[HSE06//r2SCAN+rVV10] Si(110), H-capped at every top Si atom, with I in place of 7.2 H per nm², removal of one surface atom as SiI2(g), in-plane supercell area: 1.25 nm2 (remark: not checked against measurements; a rebuilt layer, which a real surface needn't reach; an upper bound): removal energy (at the easiest site found, with any ligands taken from the surface) = 3.49 eV
[RPBE//r2SCAN+rVV10] surface obtained from bare a-InGaZnO4 by exchanging 3.4 O per nm² for 2 F apiece, removal of one surface atom as InF3(g), in-plane supercell area: 1.16 nm2 (remark: not checked against measurements; a rebuilt layer, which a real surface needn't reach; an upper bound; one patch of a glass that a learned potential made): removal energy (at the easiest site found, with any ligands taken from the surface) = 3.06 eV
[rev-vdW-DF2//r2SCAN+rVV10] pristine p(2×2)-reconstructed Si0.5Ge0.5(100) slab with tilted dimers after Cl adsorption at 4.9 per nm², removal of one surface atom as GeCl(g), in-plane supercell area: 1.23 nm2 (remark: not checked against measurements; an upper bound; one random arrangement of the alloy): removal energy (at the easiest site found, with any ligands taken from the surface) = 4.33 eV
[HSE06//r2SCAN+rVV10] 14.9 HCl nm⁻² on initially bare 4H-SiC(11-20), removal of one surface atom as SiCl3(g), in-plane supercell area: 1.07 nm2 (remark: not checked against measurements; a rebuilt layer, which a real surface needn't reach; an upper bound): removal energy (at the easiest site found, with any ligands taken from the surface) = 2.59 eV
[RPBE//r2SCAN+rVV10] Ge(100)-(2×1) with singly Cl-capped dimer atoms and 1.6 O/nm² adsorbed, removal of one surface atom as GeCl(g), in-plane supercell area: 1.28 nm2 (remark: not checked against measurements; a rebuilt layer, which a real surface needn't reach; an upper bound): removal energy (at the easiest site found, with any ligands taken from the surface) = 2.84 eV
[r2SCAN+rVV10] AlN(0001), with OH on three in four of the top Al atoms and H2O on the rest, after adsorbing 8.0 HCl per nm², removal of one surface atom as NH3(g), 1.00 nm² cell (remark: not checked against measurements; a rebuilt layer, which a real surface needn't reach; an upper bound; the polar slab has an unscreened field; the starting surface has a lower form): removal energy (at the easiest site found, with any ligands taken from the surface) = 1.50 eV
[rev-vdW-DF2//r2SCAN+rVV10] initially unpassivated gold (100) surface with hydrogen adsorbed to an areal density of 5.9 atoms/nm², removal of one surface atom as AuH(g), in-plane supercell area: 1.34 nm2 (remark: not checked against measurements; an upper bound): removal energy (at the easiest site found, with any ligands taken from the surface) = 2.70 eV
[r2SCAN+rVV10] slab of GaN(0001) passivated with NH2 on ¾ of its uppermost Ga atoms and NH3 on the remaining ¼, at an added HF coverage of 3.8 per nm², removal of one surface atom as NH3(g), in-plane supercell area: 1.05 nm2 (remark: not checked against measurements; an upper bound; the polar slab has an unscreened field): removal energy (at the easiest site found, with any ligands taken from the surface) = 0.29 eV
[rev-vdW-DF2//r2SCAN+rVV10] initially bare InP(110), after adsorbing 2.0 O per nm², removal of one surface atom as PO(g), 1.47 nm² cell (remark: not checked against measurements; a rebuilt layer, which a real surface needn't reach; an upper bound): removal energy (at the easiest site found, with any ligands taken from the surface) = 4.58 eV
[rev-vdW-DF2//r2SCAN+rVV10] hydroxylated, reconstructed SrO-terminated (001) surface of tetragonal SrTiO3, with OH bridging two Sr and lattice OH, after replacing 3.3 OH per nm² by Br, removal of one surface atom as SrBr2(g), in-plane supercell area: 1.21 nm2 (remark: not checked against measurements; an upper bound): removal energy (at the easiest site found, with any ligands taken from the surface) = 3.98 eV
[HSE06//r2SCAN+rVV10] bromine-modified α-Al2O3(1-102) (6.6 O/nm² of the bare surface replaced, each by 2 Br), removal of one surface atom as AlBr3(g), in-plane supercell area: 1.22 nm2 (remark: not checked against measurements; a rebuilt layer, which a real surface needn't reach; an upper bound): removal energy (at the easiest site found, with any ligands taken from the surface) = 0.31 eV
[RPBE//r2SCAN+rVV10] bare m-ZrO2(001) + 5.6 HBr(ads)/nm² in a rearranged geometry, removal of one surface atom as ZrBr4(g), in-plane supercell area: 1.07 nm2 (remark: not checked against measurements; a rebuilt layer, which a real surface needn't reach; an upper bound): removal energy (at the easiest site found, with any ligands taken from the surface) = -0.36 eV
[HSE06//r2SCAN+rVV10] diamond(100)-(2×1), with one H on each dimer atom, after replacing 7.9 H per nm² by F, removal of one surface atom as CF2(g), in-plane supercell area: 1.01 nm2 (remark: not checked against measurements; an upper bound): removal energy (at the easiest site found, with any ligands taken from the surface) = 8.53 eV
[RPBE//r2SCAN+rVV10] initially bare ZrN(100), after replacing 4.8 N per nm² by O, removal of one surface atom as Zr(g), 0.84 nm² cell (remark: not checked against measurements; an upper bound): removal energy (at the easiest site found, with any ligands taken from the surface) = 6.60 eV
[RPBE//r2SCAN+rVV10] a-Si3N4 with F and NH in a rearranged structure, after HF adsorption at 6.9 per nm², removal of one surface atom as NH3(g), in-plane supercell area: 1.16 nm2 (remark: not checked against measurements; a rebuilt layer, which a real surface needn't reach; an upper bound; one patch of a glass that a learned potential made): removal energy (at the easiest site found, with any ligands taken from the surface) = 0.20 eV
[r2SCAN+rVV10] initially bare Nb(110), after adsorbing 6.5 O per nm², removal of one surface atom as Nb(g), 0.92 nm² cell (remark: not checked against measurements; an upper bound): removal energy (at the easiest site found, with any ligands taken from the surface) = 7.36 eV